DFT results

Ca2Pd6Sb(0 0 1) (No. 12) by r²SCAN → work function φ 3.89 eV
Na3Os4O12(1 0 0) (No. 204) by r2SCAN+rVV10 → work function φ 4.05 eV
RuO3 (P6322), (0001) surface by r²SCAN → work function φ 6.50 eV
WRu3(20-21) (No. 194) by r²SCAN → work function φ 4.83 eV
Y2ScS3(10-12) (No. 164) by r²SCAN → work function φ 2.46 eV
CaTlBi2(1 1 0) (No. 123) by r2SCAN+rVV10 → work function φ 3.79 eV
LaAgSb2(1 0 3) (No. 129) by r²SCAN → work function φ 3.99 eV
Th3InC2(10-10) (No. 194) by r²SCAN → work function φ 2.95 eV